compound & symmetry & case & functional & remark & result & experiment \\
\hline
Ti5Ni4Pt & P4/mmm & - & PET-OMat-S (machine-learned potential) & - & atomic volume 14.0 A^3/atom & - \\
MgHf4N2Se & P-6m2, no. 187 & - & MS0 & - & atomic volume 16.0 A^3/atom & - \\
Li4CdN2 & C2/m & -1.2% biaxial strain in the (0001) plane & r²SCAN+D4 & - & atomic volume 10.7 A^3/atom & - \\
FeLaSi & P4/nmm, no. 129 & ε_biax = -3% in the (100) plane & hybrid DFT (HSE06) & - & density of states within about 0.2 eV of the Fermi energy 0.739 states/eV per atom; strain energy per atom 13.67 meV per atom; ⟨σ∥⟩ (tension positive) -3.692 GPa & - \\
Co5Ru & Cmmm, no. 65 & - & PET-OMat-S (machine-learned potential) & - & atomic volume 11.4 A^3/atom & - \\
Au4Pt2Ca & I4/mmm, no. 139 & - & r²SCAN+SOC & - & density of states within about 0.2 eV of the Fermi energy 0.408 states/eV per atom & - \\
ordered AlSb0.875As0.125 & Fmm2, no. 42 & - & hybrid DFT (HSE06) & doubtful & effective mass of electrons 0.27 m₀ & - \\
Ga4Ti2Hf & Immm, no. 71 & at 4 GPa & DFT (r2SCAN) & - & density of states within about 0.2 eV of the Fermi energy 0.423 states/eV per atom & - \\
Ni3CaSi2 & P6/mmm, no. 191 & - & DFT (LDA) & - & density of states within about 0.2 eV of the Fermi energy 0.629 states/eV per atom & - \\
AgLiSi2 & P-6m2, no. 187 & - & DFT (r2SCAN) & - & atomic volume 31.8 A^3/atom & - \\
Zr4C2PSe & P-6m2 & on the lattice of Ti4C2PSe & r²SCAN+SOC & - & density of states within about 0.2 eV of the Fermi energy 0.321 states/eV per atom & - \\
GeSi2 & Cmcm, no. 63 & - & DFT (r2SCAN) & - & ΔHf 0.60 eV/atom & - \\
Cu2SrO2 & I4_1/amd, no. 141 & ε_[110] = +0.75%, uniaxial & MACE-MPA-0+D3(BJ) (machine-learned potential) & - & strain energy per atom 0.142 meV per atom; tension-positive uniaxial stress 0.416 GPa & - \\
Y6SiGe5 & C2, no. 5 & - & DFT (r2SCAN) & - & density of states within about 0.4 eV of the Fermi energy 0.474 states/eV per atom & - \\
Ni2YbAs2 & I4/mmm, no. 139 & biaxially strained by +2% in the (100) plane, cell otherwise fixed & DFT (PBEsol) & - & strain energy per atom 9.889 meV per atom; ⟨σ∥⟩ (tension positive) 4.846 GPa & - \\
SnSe2 (tin(IV) selenide) & Pa-3, no. 205 & - & rVV10 & - & theoretical electronic band gap 0.00 eV & SnSe2 (P-3m1): band gap = 1.03 eV (n-type) \\